Simulation summary

With DFT (r2SCAN), we obtain for an O atom (bonded to 3 In and 1 Zn; 2.62 Å from the defect) at an O vacancy holding two H (charge +2; as one H on metal and a hydroxyl; the missing O was bonded to 4 In; nearest metals In at 1.9 Å, In at 2.0 Å, In at 2.4 Å, In at 2.6 Å and In at 3.3 Å) in indium zinc oxide (amorphous, 2 In per 1 Zn) (remark: not checked against measurements; a learned potential made the glass; includes a lasting rearrangement of the glass; without the cell's charged background, about 0.2 eV higher per unit of positive charge; with the core hole its sign may differ) an initial-state O 1s binding-energy shift (relative to its element's mean in the defect-free film) of -0.53 eV and an initial-state O 1s binding-energy shift (relative to the same atom without the defect) of 0.09 eV.